First-principles data

r2SCAN meta-GGA predicts that the (10-1) surface plane of Sc4SiTe3 [P2/c, no. 13] has a molecular NH3 adsorption energy (DFT, r2SCAN) of -1.08 eV.

r²SCAN+rVV10 predicts that Ni3B [Pnma, no. 62] has a ΔHf of -0.2 eV per atom. Measurements on it find a formation enthalpy of -88.9 kJ/mol, or -0.23 eV/atom (orthorhombic, 298 K).

a fit to the RPA's screening (on r²SCAN's bands) predicts that Ag2HgGeSe2S2 [P1, no. 1] has a reciprocal screening length of 1.23 Å⁻¹.

the study of adsorption in HSE06+D4 (starting from r²SCAN's structures) gives the (001) surface plane of CaPt2Al2 [P4/nmm, no. 129] a CO adsorption energy (HSE06+D4) of -1.19 eV.

r2SCAN meta-GGA gives LaTiO2N [I212121] an average volume per atom of 12 Å3/atom.

HSE06 hybrid DFT gives BaMg2N2 [P-3m1, no. 164] a theoretical electronic band gap of 1.9 eV.

rev-vdW-DF2 gives InSbSe [Pnma, no. 62] a magnetic moment per atom of 0.0 μB per atom.

the study of a defect (r²SCAN, against HSE06's band edges) gives interstitial N in hexagonal La2O3 [P-3m1] a ΔEf of the defect at midgap under optimal growth conditions for its formation of 4.36 eV and a ΔEf of the interstitial (EF at mid-gap, μ of the pure element) of 3.33 eV.

r2SCAN meta-GGA predicts that Lu2Si2O7 [C2/m] has a calculated density of 6.20 g cm⁻³, an energy above the lowest-energy combination of other phases of -20 meV per atom and an E_coh of 6.89 eV per atom. In experiments on Lu2Si2O7 (C2/m), the density is 6.23 g/cm³ (thortveitite type, monoclinic).

HSE06 hybrid DFT gives orthorhombic ZnSb [Pbca] a theoretical electronic band gap of 0.6 eV. Measurements on it find a band gap of 0.56 eV.

GGA-PBEsol predicts that B20 CrGe [P2_13, no. 198] has a ΔHf of 0.0 eV per atom.

r2SCAN meta-GGA gives ScNi2Ge3 [I4/mmm] a ΔHf of -0.5 eV per atom.

a hydrogen-like model (on r²SCAN's band mass) gives K at an interstitial site in ordered Sn0.5Ge0.5O2 [Cmmm, no. 65] (remark: a hydrogen-like estimate) an EC − ED of 0.02 eV and a deepest defect energy level (above the VBM or below the CBM, whichever is closer) of 0.02 eV.

r2SCAN meta-GGA predicts that the (010) surface plane of V5SiC2 [Cmcm, no. 63] has a surface energy per unit area of 2.9 J/m^2.

r2SCAN meta-GGA gives the (20-21) surface plane of hexagonal close-packed Ni a WF of 4.8 eV. As measured, Ni (Fm-3m) has a work function of 5.04 eV.

the study of adsorption in BEEF-vdW (on RPBE's structures) predicts that the (10-14) surface plane of TiVC2 [R-3m, no. 166] has a BEEF-vdW ensemble uncertainty in the H adsorption energy of 0.10 eV, a σ(E_ads) of OH from the BEEF-vdW ensemble of 0.31 eV and a BEEF-vdW ensemble spread of the difference between the H* and OH* binding energies of 0.34 eV.

r²SCAN+rVV10 gives Zr10Sn5Bi3 [P-62m] a calculated density of 8.74 g cm⁻³, an energy above the lowest-energy combination of other phases of -11 meV per atom, an E_coh of 5.35 eV per atom and an electronic density of states at the Fermi level N(EF) of 0.35 per eV per atom.

r2SCAN meta-GGA gives the (114) surface of TiW3 [Immm] a WF of 4.3 eV.

r2SCAN meta-GGA predicts that the (100) surface of Ag18RhN6Se5O18 [P1] has a surface energy per unit area of 0.4 J/m^2.

the study of a defect (r²SCAN+rVV10, against HSE06's band edges) gives Cl on Se's site in HfSe2 [P-3m1] a ΔEf of the defect at midgap under optimal growth conditions for its formation of -0.26 eV.

r²SCAN+rVV10 gives LaCu2Sb2 [Cmcm] an elongation of the equilibrium crystal shape of 1.05, a Wulff shape flatness of 1.01, a weighted surface energy of the Wulff shape of 1.014 J/m^2, a nanoparticle formation energy (size 5 nm) of -0.445 eV per atom and a sphericity Ψ of the equilibrium particle shape of 0.95.

r2SCAN meta-GGA gives the (11-1) surface of HfTi5C3 [C2/m] a WF of 4.5 eV.

HSE06 hybrid DFT predicts that Ga2GeS4 [C2/m] has a theoretical Eg (direct) of 1.34 eV.

r²SCAN+rVV10 predicts that the (210) surface of ZrPtCu4 [F-43m] has a surface energy per unit area of 2.4 J/m^2.

r²SCAN+D4 gives Th2PI2 [P-3m1, no. 164] an elongation of the equilibrium crystal shape of 1, a Wulff shape flatness of 7.59, a Wulff area ratio A_{hkl}/A_total for the dominant form of 79 % and a nanoparticle formation energy (size 5 nm) of -1.422 eV per atom.

r2SCAN meta-GGA gives Cs3ScSe3 [C2/m, no. 12] a shear modulus μ of 5 GPa and a modulus of elasticity in tension of 14 GPa.

r2SCAN meta-GGA gives the (100) surface plane of orthorhombic GdMnO3 a molecular adsorption energy of H2O with the functional used of -1.03 eV.

r2SCAN meta-GGA gives Pb2TeSe [R-3m] an average volume per atom of 32 Å3/atom.

r2SCAN meta-GGA gives a neutral vacancy on the W sublattice in LiScW2O8 [C2/c, no. 15] (W-rich) a defect formation energy of 13.8 eV.

r²SCAN+rVV10 gives ordered ScSe0.25S0.75 [Cmmm, no. 65] an average volume per atom of 18 Å3/atom.

HSE06 hybrid DFT predicts that TiV2O4 [Fd-3m, no. 227] has a largest atomic magnetic moment of 2.15 Bohr magnetons, a saturation magnetization of 0.00 T and an energy of the lowest non-ferromagnetic order relative to the ferromagnetic state of -156 meV per magnetic atom.

GGA-PBEsol gives Cd2GaBi5 [Cm] a ΔHf of 0.1 eV per atom.